Simulation summary

Calculations on the recoil ejection of Cl from the surface of pristine Al(110) after an uptake of 6.7 Cl atoms nm⁻² (outward normal impulse on an outermost chlorine atom bound to 1 surface aluminum atom, recoil energy 4.793 eV, one trajectory in a 0.90 nm² simulation cell at 0 K) with r2SCAN molecular dynamics yield a force pulling the Cl back (at 10.3 fs) of 2.13 eV/Å, a force pulling the Cl back (at 22.6 fs) of 1.85 eV/Å, a force pulling the Cl back (at 37.05 fs) of 1.41 eV/Å, a force pulling the Cl back (at 51.19 fs) of 1.04 eV/Å, a force pulling the Cl back (at 71.23 fs) of 0.78 eV/Å and a force pulling the Cl back (at 94.31 fs) of 0.33 eV/Å.